Computed values

[rev-vdW-DF2] bare Rh(111), ordered monolayer of the phosphonic acid C6H6F9O3P (R-PO(OH)2 → RPO3H* + ½ H2, R = 1H,1H,2H,2H-perfluorohexyl), 2.68 molecules per nm², 1 per cell (remark: this kind of calculation missed its lab check): height of the monolayer's topmost atom above that of the uncoated surface, excluding hydrogen atoms = 9.1 angstrom
[rev-vdW-DF2] adsorbate-free Al(111) surface, ordered monolayer of the thiol C12H26S (R-SH → RS* + ½ H2, R = dodecyl), 4.15 molecules per nm², 2 per cell (remark: this kind of calculation missed its lab check): height of the monolayer's topmost atom above that of the uncoated surface, excluding hydrogen atoms = 13.6 angstrom
[rev-vdW-DF2] uncoated rutile-phase TiO2(110), ordered monolayer of the carboxylic acid C13H23F3O2 (R-COOH → RCOO* + H*, R = 12,12,12-trifluorododecyl, H* on a surface anion), 2.61 molecules per nm², 1 per cell (remark: this kind of calculation missed its lab check; sensitive to the slab's thickness): height of the monolayer's topmost atom above that of the uncoated surface, excluding hydrogen atoms = 10.4 angstrom
[rev-vdW-DF2] hydroxylated α-Al2O3(1-102), with 4.1 terminal OH and 4.1 bridging OH per nm², ordered monolayer of the aminosilane C8H21NSi (O-H* + R-SiMe2(NMe2) → O-SiMe2R* + HNMe2, R = butyl), 2.05 molecules per nm², 1 per cell (remark: this kind of calculation missed its lab check): height of the monolayer's topmost atom above that of the uncoated surface, excluding hydrogen atoms = 4.0 angstrom
[rev-vdW-DF2] clean (10-10) facet of AlN, ordered monolayer of the phosphonic acid C12H24F3O3P (R-PO(OH)2 → RPO3H* + H*, R = 12,12,12-trifluorododecyl, H* on a surface anion), 4.32 molecules per nm², 2 per cell (remark: this kind of calculation missed its lab check; protons moved, so the layer isn't quite the equation's product; the molecules pull a cation off the surface, and may etch it): height of the monolayer's topmost atom above that of the uncoated surface, excluding hydrogen atoms = 16.2 angstrom